We ran DFT (r2SCAN) on NbPd<sub>6</sub>Sn (P4/mmm) and found that its cell volume per atom is 15.7 Å^3/atom.
We ran DFT (r2SCAN) on MgLu2Zn (P4/mmm) (on the lattice of MgLa2Zn) and found that its N(E) within ~0.2 eV of E<sub>F</sub> is 0.734 states/eV per atom, its average v<sub>F</sub> is 3.976 10⁵ m/s, its orientationally averaged unscreened plasma frequency is 4.102 eV, its intraband plasma frequency ω<sub>p</sub> (E ∥ ab) is 4.174 eV, its ħω_p,c is 3.952 eV and its direction-averaged ρλ is 15.20 10⁻¹⁶ Ω m².
When TaCuGe (P6<sub>3</sub>/mmc) is calculated with DFT (LDA), the cell volume per atom is 14.2 Å^3/atom.
When HgSn (Pm-3m) is calculated with DFT-PBEsol (remark: without LO-TO splitting), the ω<sub>max</sub>(Γ) is 74 cm⁻¹.
When AgTlI<sub>2</sub> (I4/mcm) is calculated with DFT-PBEsol (remark: without LO-TO splitting), the ω<sub>max</sub>(Γ) is 137 cm⁻¹.
When tetragonal MgSm2Y (P4mm) is calculated with SevenNet-l3i5 (machine-learned potential), the lowest zone-centre optic mode frequency (negative when imaginary) is 53.64 cm⁻¹.
We ran MACE-MPA-0 (machine-learned potential) on Cu<sub>2</sub>In<sub>2</sub>STe<sub>3</sub> (C2) and found that its ΔH<sub>f</sub> is -0.34 eV atom⁻¹.
When Al<sub>7</sub>As<sub>2</sub>Sb<sub>5</sub> (R3m) is calculated with DFT (r2SCAN), the ΔH<sub>f</sub> is -0.34 eV atom⁻¹.